First-principles data

| Crystal | Symmetry | Method | Result |
|---|---|---|---|
| Nb₂TaTiGe₂ | #99 | r2SCAN meta-GGA | density ρ 9.112 g cm⁻³; average nearest-neighbor distance 2.623 Å; unit-cell parameter a 3.748 Å; lattice parameter c 7.262 Å; mean Nb-site bond distance (CN = 8) 2.703 Å |
| Ta3W2Ti | Cmm2 | r2SCAN meta-GGA | density ρ 15.51 g cm⁻³; average nearest-neighbor distance 2.764 Å; unit-cell parameter a 3.230 Å; cell parameter along the b axis 4.602 Å; lattice parameter c 13.80 Å; mean Ti-site bond distance (CN = 8) 2.838 Å |
| PtLiKF₆ | #149 | r2SCAN meta-GGA | density ρ 4.271 g cm⁻³; average nearest-neighbor distance 2.033 Å; unit-cell parameter a 5.227 Å; lattice parameter c 5.834 Å; mean K-site bond distance (CN = 6) 2.630 Å |
| In₄Cu₂SbPSe₄ | #21 | r2SCAN meta-GGA | density ρ 5.522 g cm⁻³; average nearest-neighbor distance 2.520 Å; unit-cell parameter a 6.019 Å; cell parameter along the b axis 17.52 Å; lattice parameter c 6.015 Å; mean Se-site bond distance (CN = 4) 2.548 Å |